First-principles data

compound	theory	remark	valence band offset Ev(bottom layer) − Ev(top layer) [eV]
bilayer with PtS2 on top of ZrNCl	r2SCAN+rVV10 with HSE06 band edges	this method failed a lab check: barrier for holes	-0.510
bilayer with MgBr2 on top of PdS2	r2SCAN+rVV10 with HSE06 band edges	this method failed a lab check: barrier for holes	1.92
bilayer with HfSe2 on top of Mo0.5W0.5Se2	r2SCAN+rVV10 with HSE06 band edges	this method failed a lab check: barrier for holes	0.409
bilayer with MgI2 on top of SnSe	r2SCAN+rVV10 with HSE06 band edges	this method failed a lab check: barrier for holes	2.13
bilayer with CaFI on top of MoS2	r2SCAN+rVV10 with HSE06 band edges	this method failed a lab check: barrier for holes	0.795
bilayer with MoSeTe on top of Mo0.25W0.75Se2	r2SCAN+rVV10 with HSE06 band edges	this method failed a lab check: barrier for holes	-0.321
bilayer with HfNBr on top of PbI2	r2SCAN+rVV10 with HSE06 band edges	this method failed a lab check: barrier for holes	0.201
bilayer with CF on top of TiNBr	r2SCAN+rVV10 with HSE06 band edges	this method failed a lab check: barrier for holes	2.09